Simulation summary

W substituting for Ir at the Σ3 (111)[1-10] symmetric tilt grain boundary in IrAl with the CsCl structure, on the most open Ir site of the GB, 1 solute/0.62 nm² / r²SCAN (remark: not checked against measurements) / segregation energy from a substitutional site in bulk IrAl (negative if bound): 0.49 eV